Calculated properties

| compound | symmetry | functional | remark | result |
|---|---|---|---|---|
| Ga<sub>5</sub>NSb<sub>4</sub> | I-4, no. 82 | PET-MAD-S 1.6 (machine-learned potential) | without LO-TO splitting | highest optical phonon frequency at Γ 486 cm^-1 |
| NiVAs<sub>2</sub> | Pmn2<sub>1</sub>, no. 31 | GGA-PBEsol | - | mean atomic volume 14.3 Å³/atom |